DFT results

r2SCAN predicts that monoclinic DyMo<sub>2</sub>SbO<sub>9</sub> in C2/c has an effective mass of electrons of 2.70 m₀.

r2SCAN gives monoclinic K<sub>6</sub>Ti<sub>2</sub>O<sub>7</sub> in P2<sub>1</sub>/c an energy separation between the two highest valence bands of 0.00 eV.